Computed values

MACE-MPA-0 (machine-learned potential) predicts that C54 TiSi2 (-2.4% isotropic strain within the (001) plane) has a softest optical mode frequency at q = 0 (negative if unstable) of 185.6 cm^-1.